Calculations on Mg6Cd2Zn4Te9S3 (Pm, No. 6) with PBEsol yield a hole effective mass m_h* harmonically averaged over directions of 0.297 m_e and a formation energy referenced to the R3m phases of Mg3CdZn2S6 and Mg3CdZn2Te6 of 62.10 meV per atom.
Calculations on Hg2SeTe(100) surface (P-4m2, No. 115) (film thickness 6.7 Å) with HISS+SOC yield an ionization potential of 5.6 eV.
Calculations on neutral v_{Pb} in PbSnS2 (P-1, No. 2) (32-atom supercell, elemental reference states) with PBEsol (remark: doubtful) yield a formation energy of 1.1 eV.
With r2SCAN, we obtain for a neutral Sb vacancy (site 1 of 3) in Y6AsSb5 (C2/m) (36-atom cell) a density of states within about 0.4 eV of the Fermi energy of 0.214 states/eV per atom.
With PET-OMat-S (machine-learned potential), we obtain for a neutral As vacancy in Sc8SiAs3Te4 (R-3m) (32-atom cell, from the pure elements) a formation energy of 3.7 eV.
With HSE06, we obtain for CrAu8(100) surface (I4/mmm, No. 139) (film thickness 8.6 Å) a density of states within about 0.2 eV of the Fermi energy of 0.282 states/eV per atom, a spin polarisation of the electronic states near the Fermi level of 10.45 % and a largest local magnetic moment (spin contribution) of 4.085 μ_B.
With HSE06+D3, we obtain for a sheet of HfZr2S3Se3 (R3) (1 layer) a theoretical band gap E_g of 1.5 eV.
Calculations on TiAuAl(11-20) surface (P6_3/mmc, No. 194) (film thickness 6.6 Å) with PBEsol yield a theoretical band gap E_g of 0.0 eV.
Calculations on Tl2AlF5 (Cmcm, No. 63) with RS-DDH yield a theoretical widest gap in the density of states around E_F of 6.660 eV and a theoretical energy gap between occupied and unoccupied states of 6.660 eV.
With r2SCAN, we obtain for neutral Ga_{i} in GaAl4P4As (Cm, No. 8) (calculated in a cell of 30 atoms) a largest displacement of a host atom of 0.240 Å.
Calculations on Yb6O6Se2S (P-31m, No. 162) with LAK yield a conduction-band effective mass of 0.52 m_e.
Calculations on N_{Si} in Ra2Si (Fm-3m, No. 225) (substituted fraction x = 1/8) with PBEsol yield a density of states within about 0.4 eV of the Fermi energy of 0.581 states/eV per atom.